Compound & System & Method & Remark & Result \\
\hline
amorphous Si3N4 with 4.3 NH2 and 4.3 NH per nm² & reaction [C9H21NO3Si]H* + Ru(EtCp)2 → [C9H21NO3Si]Ru(EtCp)* + EtCpH (Ru(EtCp)2 = bis(ethylcyclopentadienyl)ruthenium) at a full inhibitor layer of (3-aminopropyl)triethoxysilane (bound by APTES → SiC9H22NO3* + H*; 1.7 per nm²), less one molecule per cell,, 1.16 nm² cell, gas at 10 Pa & transition-state theory on r2SCAN+rVV10 & not checked against measurements; its edge-sharing tetrahedra may be unusually reactive; one patch of a glass that a learned potential made; the slab has a lower form; with estimated vibrations & log10 of the attempt frequency for reaction from the adsorbed state in s⁻¹ at 250 °C 12.9; log10 of the rate constant from the adsorbed state in s⁻¹ at 250 °C -17.9 \\
hydroxylated monoclinic ZrO2(-111), with 4.5 bridging OH per nm² & reaction [C2H5O]* + MoCl5 → Cl* + [C2H5O]MoCl4 at a full inhibitor layer of ethanol (bound by EtOH + OH* → C2H5O* + H2O; 4.5 per nm²), less one molecule per cell,, 1.33 nm² cell & optB88-vdW//r2SCAN+rVV10 & not checked against measurements & energy of the separated products relative to the separated reactants -0.69 eV \\
amorphous MoO3 with 4.1 OH per nm² (a model of molybdenum's native oxide), carrying the product of Ru(PhEt)(Et-chd) → Ru(PhEt)* + Et-chd & reaction Ru(PhEt)* + H2 → RuH(PhEt)* + H* (with that H on an atom that held the fragment), 1.46 nm² cell & rev-vdW-DF2//r2SCAN+rVV10 & not checked against measurements; a lower path may exist; from a constrained structure, not a true saddle; one patch of a glass that a learned potential made; the precursor's own reaction is doubtful & energy of the transition state with respect to the separated reactants 0.96 eV \\
clean (100)-oriented TiN surface & bis(ethylcyclopentadienyl)ruthenium adsorbed on a full inhibitor layer of diethyl sulfide (bound by Et2S → C2H5S* + C2H5*; 2.2 per nm²), A = 1.78 nm² per cell & transition-state theory on r2SCAN+rVV10 & not checked against measurements; with estimated vibrations & Arrhenius Ea for molecular desorption at 250 °C 0.71 eV; log10 of the pre-exponential factor for molecular desorption in s⁻¹ at 250 °C 18.2; log10 of the first-order rate constant for molecular desorption in s⁻¹ at 150 °C 9.7; log10 of the first-order rate constant for molecular desorption in s⁻¹ at 250 °C 11.4; log10 of the first-order rate constant for molecular desorption in s⁻¹ at 350 °C 12.5 \\
a-SiO2 (4.1 OH/nm²) & reaction O-H* + MoO2Cl2 → O-MoO2Cl* + HCl at a full inhibitor layer of benzoic acid (bound by PhCOOH + OH* → C7H5O2* + H2O; 3.4 per nm²), A = 1.45 nm² per cell & r2SCAN+rVV10 & one patch of a glass that a learned potential made; the slab has a lower form & qB(reacting O, TS) from Bader charge analysis -1.42 e; qB(reacting H, TS) from Bader charge analysis 0.46 e; qB(reacting Mo, TS) from Bader charge analysis 2.54 e; qB(reacting Cl, TS) from Bader charge analysis -0.43 e \\
bare (110) face of tungsten & reaction WF6 → WF5* + F* at a full inhibitor layer of acetic acid (bound by AcOH → C2H3O2* + ½ H2; 7.4 per nm²), lateral cell area 1.48 nm², under 10 Pa of gas & transition-state theory on r2SCAN+rVV10 & not checked against measurements; from a constrained structure, not a true saddle; the inhibitors move aside, over an unknown barrier; the top may be a constrained point on the way into the layer; with estimated vibrations & log10 of the back-reaction rate constant in s⁻¹ at 400 °C -1.2 \\
Si(100)-(2×1), with one NH2 and one H on each dimer, and every NH2 on the same side of the row & reaction Ru(tmm)(CO)3 → Ru(tmm)(CO)2* + CO (Ru(tmm)(CO)3 = tricarbonyl(trimethylenemethane)ruthenium) at a full inhibitor layer of butanethiol (bound by BuSH + NH2* → C4H9S* + NH3; 3.4 per nm²), less one molecule per cell,, 1.18 nm² cell, gas at 10 Pa & transition-state theory on rev-vdW-DF2//r2SCAN+rVV10 & not checked against measurements; an unconfirmed saddle; with estimated vibrations & log10 of the rate constant from the adsorbed state in s⁻¹ at 250 °C -4.1 \\
bare C54-TiSi2(001) & reaction C5H4N* + H2O → pyridine + OH* at a full inhibitor layer of pyridine (bound by pyridine → C5H4N* + H*; 3.8 per nm²), 1.57 nm² cell & optB88-vdW//r2SCAN+rVV10 & r2SCAN+rVV10 missed its lab check on layers' densities and losses; other bonds change too; the slab has a lower form & E(adsorbed products) − E(separated reactants) -1.73 eV; energy of the separated products relative to the separated reactants -0.14 eV; energy required to desorb the gaseous product 1.60 eV \\
hydroxylated monoclinic HfO2(-111) surface with 2.3 terminal and 2.3 bridging OH groups per nm² & reaction [C6H5N]H* + Ru(EtCp)2 → [C6H5N]Ru(EtCp)* + EtCpH (Ru(EtCp)2 = bis(ethylcyclopentadienyl)ruthenium) at a full inhibitor layer of aniline (bound by aniline + OH* → C6H6N* + H2O; 4.6 per nm²), A = 1.31 nm² per cell & rev-vdW-DF2//r2SCAN+rVV10 & not checked against measurements; from a constrained structure, not a true saddle & energy of the transition state with respect to the separated reactants 10.04 eV; reaction barrier from the adsorbed state 10.59 eV \\
bare (0001) face of ruthenium & reaction C12H28NSi* → CH2* + C11H26NSi* at a full inhibitor layer of (dimethylamino)dimethyl(octyl)silane (bound by SiMe2(nOct)(NMe2) → SiC12H28N* + ½ H2; 1.9 per nm²), A = 1.57 nm² per cell & rev-vdW-DF2//r2SCAN+rVV10 & r2SCAN+rVV10 missed its lab check on layers' densities and losses; some of the layer's molecules broke further as it was packed; the reference surface relaxed to a lower form & activation energy Ea 0.27 eV \\
bare (111) face of copper & reaction [CH3S]* + Ru(tmm)(CO)3 → [CH3S]Ru(tmm)(CO)2* + CO (Ru(tmm)(CO)3 = tricarbonyl(trimethylenemethane)ruthenium) at a full inhibitor layer of methanethiol (bound by MeSH → CH3S* + ½ H2; 6.1 per nm²), less one molecule per cell,, lateral cell area 1.48 nm², under 10 Pa of gas & transition-state theory on rev-vdW-DF2//r2SCAN+rVV10 & not checked against measurements; an unconfirmed saddle; with estimated vibrations & log10 of the rate constant from the adsorbed state in s⁻¹ at 250 °C -4.4; log10 of the reaction probability at 250 °C -16.2 \\
amorphous Si2N2O with surface coverages of 1.7 nm⁻² for NH2, 3.4 nm⁻² for OH and 3.4 nm⁻² for NH & methoxo(methyl)bis(methylcyclopentadienyl)hafnium adsorbed, A = 1.18 nm² per cell & transition-state theory on optB88-vdW//r2SCAN+rVV10 & not checked against measurements; one patch of a glass that a learned potential made; the slab has a lower form & Arrhenius Ea for molecular desorption at 250 °C 1.27 eV; log10 of the first-order rate constant for molecular desorption in s⁻¹ at 150 °C 3.7; log10 of the first-order rate constant for molecular desorption in s⁻¹ at 250 °C 6.6; log10 of the first-order rate constant for molecular desorption in s⁻¹ at 350 °C 8.6; log10 of the first-order rate constant for molecular desorption in s⁻¹ at 450 °C 10.0 \\
a-Al2O3 (7.2 OH/nm²) & reaction O-H* + GaCl3 → O-GaCl2* + HCl, lateral cell area 1.11 nm², under 10 Pa of gas & transition-state theory on rev-vdW-DF2//r2SCAN+rVV10 & this method missed its lab check on sticking probabilities; includes a surface proton's move; one patch of a glass that a learned potential made; other bonds change too; the saddle covers only part of the step; the slab has a lower form & log10(r_net / s⁻¹) per site at 150 °C, competing reactions neglected -1.6; log10(r_net / s⁻¹) per site at 250 °C, competing reactions neglected 1.0; log10(r_net / s⁻¹) per site at 350 °C, competing reactions neglected 2.7; log10(r_net / s⁻¹) per site at 450 °C, competing reactions neglected 3.0 \\
amorphous WO3 with 4.1 OH per nm² (a model of tungsten's native oxide), carrying the product of Ru(PhEt)(Et-chd) → Ru(PhEt)* + Et-chd & reaction Ru(PhEt)* + H2 → RuH(PhEt)* + H* (with that H on an atom that held the fragment), 1.46 nm² cell & r2SCAN+rVV10 & not checked against measurements; one patch of a glass that a learned potential made; the precursor's own reaction is doubtful & E(adsorbed products) − E(separated reactants) -0.25 eV \\
bare Mo(110) & reaction Mo(CO)6 → Mo(CO)5* + CO* at a full inhibitor layer of C6H6 (bound by C6H6 → C6H5* + ½ H2; 2.6 per nm²), 1.54 nm² cell, gas at 10 Pa & transition-state theory on r2SCAN+rVV10 & not checked against measurements; from a constrained structure, not a true saddle; the inhibitors move aside, over an unknown barrier; the rate leaves out the wait in a deeper state, so may be far too fast; the top is only an upper limit; the top may be a constrained point on the way into the layer; with estimated vibrations & log10(r_net / s⁻¹) per site at 150 °C, competing reactions neglected -5.5; log10(r_net / s⁻¹) per site at 250 °C, competing reactions neglected -5.0; log10(r_net / s⁻¹) per site at 350 °C, competing reactions neglected -4.7 \\
bare cubic TaN(100), distorted & reaction MoO2Cl2 → MoOCl2* + O* at a full inhibitor layer of aniline (bound by aniline → C6H6N* + ½ H2; 3.9 per nm²), lateral cell area 1.54 nm², under 10 Pa of gas & transition-state theory on r2SCAN+rVV10 & not checked against measurements; from a constrained structure, not a true saddle; its electronic state is in doubt; other bonds change too; the adsorbed precursor is ionized, so this holds only at about one per cell; the ideal slab's distortion is peculiar to this cell; with estimated vibrations & log10(r_net / s⁻¹) per site at 250 °C, competing reactions neglected 4.2; log10(r_net / s⁻¹) per site at 400 °C, competing reactions neglected 4.1; log10(r_net / s⁻¹) per site at 550 °C, competing reactions neglected 3.6 \\
Cu2O(100) with 5.6 bridging OH per nm² (a model of copper's native oxide), carrying the product of O-H* + Ru(acac)2(CO)2 → O-Ru(acac)(CO)2* + Hacac & reaction Ru(acac)(CO)2* + H2 → RuH(CO)2* + Hacac, lateral cell area 1.43 nm², under 10 Pa of gas & transition-state theory on rev-vdW-DF2//r2SCAN+rVV10 & not checked against measurements; a lower path may exist; the precursor's own reaction is doubtful; the reference surface relaxed to a lower form; the surface rearranged as it relaxed & log10(r_net / s⁻¹) per site at 150 °C, competing reactions neglected -7.6; log10(r_net / s⁻¹) per site at 250 °C, competing reactions neglected -5.7; log10(r_net / s⁻¹) per site at 350 °C, competing reactions neglected -4.5; log10(r_net / s⁻¹) per site at 450 °C, competing reactions neglected -3.5 \\
amorphous TiO2 (4.1 OH per nm²) with Mo(NtBu)2(NMe2)2 chemisorbed at a surface O-H site as O-Mo(NtBu)2(NMe2)* after loss of one dimethylamine molecule & reaction Mo(NtBu)2(NMe2)* + H2 → MoH(NtBu)2* + HNMe2 (with further changes of bonds), A = 1.46 nm² per cell & rev-vdW-DF2//r2SCAN+rVV10 & not checked against measurements; one patch of a glass that a learned potential made; other bonds change too; the precursor's own reaction is doubtful & reaction barrier from the adsorbed state 0.52 eV; energy of the transition state with respect to the separated reactants 0.41 eV; E(adsorbed products) − E(separated reactants) -0.51 eV; energy of the separated products relative to the separated reactants 0.43 eV; energy required to desorb the gaseous product 0.94 eV \\
(0001)-oriented wurtzite ZnO with a hydroxyl-terminated surface carrying 5.6 bridged OH groups/nm² & reaction O-[C3H9Si]* + Hf(NMe2)4 → O-Hf(NMe2)3* + [C3H9Si]NMe2 (Hf(NMe2)4 = tetrakis(dimethylamido)hafnium) at a full inhibitor layer of (dimethylamino)trimethylsilane (bound by SiMe3(NMe2) + H* → SiC3H9* + C2H7N; 2.8 per nm²), less one molecule per cell,, A = 1.44 nm² per cell & r2SCAN+rVV10 & an unconfirmed saddle; the polar slab has an unscreened field & reacting Si–N bond distance at the saddle point 1.89 Å; reacting Hf–O bond distance at the saddle point 2.09 Å; reacting Si–O bond distance at the saddle point 2.08 Å; reacting Hf–N bond distance at the saddle point 2.30 Å \\
bare (010) surface plane of NiSi (Pnma indexing, shortest cell edge along b) & reaction Ru(EtCp)2 → C14H17Ru* + H* (by C-H scission; Ru(EtCp)2 = bis(ethylcyclopentadienyl)ruthenium), A = 1.13 nm² per cell & optB88-vdW//r2SCAN+rVV10 & r2SCAN+rVV10 missed its lab check on barriers; a higher saddle may lie on the way; crowded by its periodic images; the slab has a lower form & energy of the transition state with respect to the separated reactants -0.97 eV \\
bare Cu(100) versus amorphous SiO2 with 4.1 OH per nm² & initial uptake of tricarbonyl(trimethylenemethane)ruthenium with no inhibitor, precursor at 10 Pa & transition-state theory on optB88-vdW//r2SCAN+rVV10 (no better than guessing on published processes) & r2SCAN+rVV10 missed its lab check on sticking probabilities; first steps on ideal surfaces, not a film's selectivity; one patch of a glass that a learned potential made; the limits are for a further step that takes 1 s or no time; the reference surface relaxed to a lower form; the slab has a lower form; this approach missed its lab check on selectivity; uptake on Cu(100) may be too high & lower bound on log10(r_uptake on Cu(100) / r_uptake on SiO2) at 250 °C 1.9; lower bound on log10(r_uptake on Cu(100) / r_uptake on SiO2) at 350 °C -0.2; upper limit of log10(R_Cu(100)/R_SiO2) for uptake at 250 °C 6.5; upper limit of log10(R_Cu(100)/R_SiO2) for uptake at 350 °C 7.7 \\
hydroxylated rutile-type SnO2(110) with 4.7 μ1-OH and 4.7 μ2-OH per nm² & reaction O-H* + MoF6 → O-MoF5* + HF, lateral cell area 1.29 nm², under 10 Pa of gas & transition-state theory on HSE06-D3(BJ)//r2SCAN+rVV10 & r2SCAN+rVV10 missed its lab check on sticking probabilities; a lower path may exist; a proton moves first, over the path's highest saddle; includes a surface proton's move; other bonds change too; sensitive to the slab's thickness & Arrhenius activation energy Ea with the adsorbed state as initial state, T = 250 °C 0.21 eV; log10 of the rate constant from the adsorbed state in s⁻¹ at 250 °C 11.5 \\
a-InGaZnO4 (6.9 OH/nm²) & reaction O-H* + Hf(NEtMe)4 → O-Hf(NEtMe)3* + HNEtMe (Hf(NEtMe)4 = tetrakis(ethylmethylamido)hafnium), lateral cell area 2.33 nm², under 10 Pa of gas & transition-state theory on HSE06-D3(BJ)//r2SCAN+rVV10 & r2SCAN+rVV10 missed its lab check on sticking probabilities; one patch of a glass that a learned potential made; other bonds change too; the slab has a lower form & log10 of the back-reaction rate constant in s⁻¹ at 250 °C 7.4; log10 of the reaction probability at 250 °C 0.0 \\
model of the native oxide film on cobalt, wurtzite CoO(0001) with bridging OH at a surface density of 5.7 nm⁻² & reaction HfCl4 → HfCl3* + Cl* at a full inhibitor layer of (dimethylamino)trimethylsilane (bound by SiMe3(NMe2) + H* → SiC3H9* + C2H7N; 2.8 per nm²), lateral cell area 1.40 nm², under 10 Pa of gas & transition-state theory on rev-vdW-DF2//r2SCAN+rVV10 & not checked against measurements; this method nearly closes the oxide's gap; with estimated vibrations & log10 of the rate constant from the adsorbed state in s⁻¹ at 250 °C -3.9 \\